Task: estimate the r2SCAN result for SrRuO3 (Imma) (-1% biaxial strain in the (010) plane).
Answer: longest Ru–X distance (X = first-shell neighbor) 1.999 angstrom and strain along the (010) plane normal 0.690 %

Q: What does HSE06 give for La₂Y₃ScSe₉ (No. 156)?
A: The calculated energy gap is 1.8 eV.

Q: What does PBEsol give for KCd₂InS₄ (No. 121)?
A: The elastic tensor component C13 is 40.57 GPa, the elastic tensor component C33 is 31.04 GPa, the elastic tensor component C44 is 15.04 GPa, the Poisson's ratio (Voigt–Reuss–Hill average) is 0.394, the polycrystalline P-wave velocity is 3.397 km s⁻¹ and the aggregate shear-wave velocity V_S is 1.420 km s⁻¹.

Q: What does PBEsol give for Cu₂ZnO₄ (No. 88) ((001) plane strained biaxially by -1.2%) (remark: doubtful)?
A: The hole effective mass (harmonic mean over directions) is 3.338 m_e.

Q: What does r2SCAN give for CsAg2TlSe2 (P-3m1)?
A: The elastic tensor component C13 is 20.21 GPa, the elastic tensor component C33 is 37.98 GPa, the elastic tensor component C44 is 14.58 GPa, the Poisson's ratio (Voigt–Reuss–Hill average) is 0.304, the polycrystalline P-wave velocity is 2.871 km s⁻¹ and the aggregate shear-wave velocity V_S is 1.524 km s⁻¹.

Task: estimate the r2SCAN result for NiCuIn₂ (No. 187).
Answer: E_form 0.1 eV per atom

Q: What does r2SCAN give for GaAl₅P₄As₂ (No. 8) (biaxially strained by +2% in the (001) plane, cell otherwise fixed)?
A: The m_e* is 0.25 m_e.

Task: estimate the PBEsol result for RbYbS₂ (No. 194) (remark: doubtful: two programs disagree under PBEsol; 4f levels left out).
Answer: calculated energy gap 2.2 eV

Task: estimate the LDA result for MnCo₇ (No. 225) (remark: doubtful).
Answer: magnetocrystalline anisotropy per atom (positive favours an easy axis over an easy plane) 0.000 meV/atom, magnetocrystalline anisotropy energy density (positive for an easy axis) 0.000 MJ/m³ and orbital magnetic moment of the most magnetic element 0.020 μ_B

Q: What does rev-vdW-DF2 give for Ta2SnS4Se2 (P3m1) (+2.4% biaxial strain in the (0001) plane)?
A: The D(E) averaged from about 0.2 eV below to about 0.2 eV above E_F is 0.771 states/eV per atom, the E_strained − E_unstrained is 9.851 meV/atom and the half-trace of the in-plane stress tensor (compression negative) is 2.706 GPa.

Task: estimate the PBEsol result for CoAgSn₆ (No. 148) (remark: without LO-TO splitting).
Answer: highest phonon wavenumber at q = 0 (without LO–TO splitting) 255 cm^-1

Q: What does HSE06 give for MgGa2Te4 (Ama2)?
A: The median photon energy hν for optical transitions is 4.880 eV.

Task: estimate the SCAN result for Ba₂FePbS₆ (No. 123).
Answer: magnetic moment 0.4 μB per atom

Q: What does HSE06+D3(BJ) give for Mo₂ReS₄Se₂ (No. 156)?
A: The D(E) averaged from about 0.2 eV below to about 0.2 eV above E_F is 0.262 states/eV per atom.

Task: estimate the PBEsol result for Zr₈OsRu (No. 2) (uniaxial strain ∥ [001]: +1.6%).
Answer: D(E) averaged from about 0.2 eV below to about 0.2 eV above E_F 1.123 states/eV per atom, E_strained − E_unstrained 2.703 meV/atom and uniaxial stress (tension positive) 2.501 GPa

Task: estimate the MGGAC result for Sc2CF2 (R-3m).
Answer: m_e* 0.69 m_e

Q: What does PBEsol give for LiBi (No. 221)?
A: The cell volume per atom is 23 Å³/atom.

Task: estimate the HSE06 result for Co₃Ag₃Sn₂ (No. 115) (remark: doubtful: it includes the strain energy of another functional's geometry).
Answer: E_form 0.1 eV per atom

Task: estimate the PET-OMat-S (machine-learned potential) result for NiIrCu₆ (No. 123) ((001) plane strained biaxially by +2%).
Answer: E_strained − E_unstrained 1.899 meV/atom and half-trace of the in-plane stress tensor (compression negative) 0.952 GPa

Q: What does LMBJ give for In2HfZrF10 (Cm) (on the lattice of In2ZrTiF10) (remark: doubtful)?
A: The hole effective mass (harmonic mean over directions) is 1.437 m_e.

Q: What does rVV10 give for C₈H₂₆Al₂N₄ (No. 2) (at 3 gigapascals)?
A: The m_e* is 1.25 m_e.

Task: estimate the HSE06 result for CoFe (Pnma) (on the lattice of CoRh).
Answer: magnetic moment 2.5 μB per atom
Experiment gives unstrained CoFe (CsCl type (B2), Pm-3m) a saturation moment per atom of 2.35 μB (atomically ordered).

Q: What does evGW0@r2SCAN give for Ba2BiCl (R-3m)?
A: The calculated energy gap is 1.7 eV.

Q: What does HSE06 give for FePt₂Pd₆ (No. 12) (+3% shear deformation between [001] and [010])?
A: The calculated energy gap is 0.0 eV.